Simulation summary

According to TASK, a Ge dangling bond (backed by three Ge) near the interface of GeO2 on Ge(001) (1.4 Å into the Ge from interface 2) (remark: one site in one model; shallow levels aren't counted) has a stable charge with the Fermi level at the VBM of Ge of 0.00 e and a stable charge with the Fermi level at the CBM of Ge of -1 e.